Calculated properties

DFT-HSE06 predicts that boron on the silicon site next to vanadium on the silicon site in 4H-SiC (4H polytype, charge -1, spin 1/2, on the hexagonal site of Si and the quasi-cubic site of Si, about C1 symmetry, nucleus: C with 1 B at 1.73 Å, 2 Si at 1.87 to 1.88 Å and 1 V at 1.95 Å, 1.95 Å from the atom with the most spin) has a ¹³C Fermi contact term a of -20.0 MHz, an axial component b of the carbon-13 hyperfine tensor (A∥ = a + 2b) of 1.87 MHz, a spin density integrated over the atom's Voronoi cell of -0.029 electrons, a l = 0 projected spin population in the atom's PAW sphere of -0.004 electrons and a p contribution to the site's PAW-sphere spin magnetisation of -0.025 electrons. DD-PBE0 on HSE06 geometries predicts that the Be<sub>C</sub>–Ge<sub>C</sub> center in cubic diamond (C) (charge -1, spin 1/2, about C3v symmetry, nucleus: C with 4 C at 1.52 to 1.56 Å, 2.67 Å from the atom with the most spin, mean of 3 alike) has a ¹³C Fermi contact term a of 9.34 MHz, an axial component b of the carbon-13 hyperfine tensor (A∥ = a + 2b) of 1.79 MHz and a spin density integrated over the atom's Voronoi cell of 0.014 electrons.